Rb2BaCd2Se4 (C2/m) was studied in r2SCAN+rVV10, where its absolute value of the nuclear quadrupole coupling constant of barium equals 64.7 MHz, its highest ν_NQR(Ba) equals 32.4 MHz, its electric field gradient (EFG) V_zz at cadmium nuclei equals -6.85 ×10²¹ V/m² and its cadmium electric field gradient (EFG) asymmetry parameter equals 0.31.
Within r2SCAN+SOC, Rb3Pb2Br3Cl4 (Imm2) is found to have a hole-band spin splitting of 3 meV, a valence-band spin-splitting strength α_v of 0.06 eV Å, a spin splitting of the conduction band of 72 meV and a conduction band spin splitting parameter α_c of 1.3 eV Å.
Within r2SCAN+rVV10 shifted to the HSE06 gap, NaYTeSe (R3m) is found to have a calculated absorption onset energy minus bandgap of 1.07 eV, a threshold energy for direct absorption of 10 per micrometer of 3.10 eV, a 589 nm absorption coefficient due to k-conserving transitions of 0.00 per μm and an ideal solar cell efficiency for a 0.5 μm thick absorber with direct absorption only of 2.5 %.
Within r2SCAN, HfTi2Ni3PdAs4 (Pm) is found to have a PDOS(E_F) of hafnium 5d orbitals per eV per atom of Hf of 0.26, a PDOS(E_F) of titanium 3d orbitals per eV per atom of Ti of 0.49, a PDOS(E_F) of nickel 3d orbitals per eV per atom of Ni of 0.20, a PDOS(E_F) of palladium 4d orbitals per eV per atom of Pd of 0.072, a PDOS(E_F) of arsenic 4s orbitals per eV per atom of As of 0.006 and a PDOS(E_F) of arsenic 4p orbitals per eV per atom of As of 0.064.
Within r2SCAN+U+rVV10, Cs2NaVBr6 (Fm-3m) is found to have a magnetic moment per atom of 0.20 Bohr magnetons per atom.
Sr2PtSbN (P4/mmm) was studied in r2SCAN+rVV10, where its V/N equals 24.2 Å3/atom.
La4GeSi (Pmmn) was studied in r2SCAN, where its electric field gradient (EFG) V_zz at germanium nuclei equals 3.06 ×10²¹ V/m², its germanium electric field gradient (EFG) asymmetry parameter equals 0.26, its absolute value of the nuclear quadrupole coupling constant of germanium equals 14.5 MHz, its highest ν_NQR(Ge) equals 2.41 MHz, its electric field gradient (EFG) V_zz at silicon nuclei equals 0.66 ×10²¹ V/m² and its silicon electric field gradient (EFG) asymmetry parameter equals 0.82.
Within r2SCAN, TlSr2OsO6 (P1) is found to have a magnetic moment per atom of 0.10 Bohr magnetons per atom.
SrCuP (P6_3/mmc) was studied in r2SCAN, where its mean net atomic charge of Sr from Bader analysis equals 1.42 e, its mean net atomic charge of Cu from Bader analysis equals -0.06 e and its mean net atomic charge of P from Bader analysis equals -1.35 e.
Within r2SCAN, CaMg2Pd4Sn (R-3m) is found to have a PDOS(E_F) of calcium 3d orbitals per eV per atom of Ca of 0.27, a PDOS(E_F) of palladium 4d orbitals per eV per atom of Pd of 0.18, a PDOS(E_F) of tin 5s orbitals per eV per atom of Sn of 0.056 and a PDOS(E_F) of tin 5p orbitals per eV per atom of Sn of 0.54.
Ba2VCl6 (P2_1/c) was studied in r2SCAN+U+rVV10, where its V/N equals 27.1 Å3/atom.
La2ScSi2 (Immm) was studied in r2SCAN, where its largest sphere-integrated spin magnetic moment equals 0.31 μ_B.